First-principles data

DFT (r2SCAN) predicts that the point defect Vac_{N}[0] in V2RuN in No. 194 has a ΔM_tot per vacancy of 1.52 μB.
QSGW predicts that ordered In0.875Al0.125As in No. 216 has a calculated band gap Eg of 0.78 eV.
DFT (r2SCAN) gives Ni8Sn in No. 139 a formation energy per atom of -0.01 eV atom⁻¹.
r²SCAN+rVV10 gives Y2TiN in Immm a bulk modulus of 82 GPa.
the study of adsorption in HSE06+D4 (starting from r²SCAN's structures) gives YZr3Ir2(0 1 0) in No. 26 a HSE06-D4 adsorption energy of CO of -2.79 eV.
DFT (r2SCAN) predicts that Ir2B3 in No. 194 has a total magnetic moment per atom of 0.00 Bohr magnetons per atom.
r²SCANh predicts that Ga2GeTe in No. 122 has a calculated band gap Eg of 1.18 eV.
DFT (r2SCAN) gives Ca2Rh3 in No. 64 a density ρ of 6.36 g/cm^3, an energy relative to competing phases of 72 meV atom⁻¹, a cohesive energy per atom of 4.45 eV atom⁻¹ and a N(EF) of 0.60 per eV per atom.